TASK gives a C dangling bond (backed by three Si, a C adatom over a second-layer C) with N in place of the C near the interface of SiO2 on the polar faces of 4H-SiC (0.4 Å into the amorphous SiO2 from interface 1, the Si face, (0001), of 4H-SiC against SiO2) (remark: one site in one model; a metastable level in HSE06; includes a wider rearrangement of the stack; the carrier is trapped on other atoms nearby; the same calculation in HSE06 missed its lab check) a transition level above valence band of 4H-SiC (0/-1) of 1.76 eV.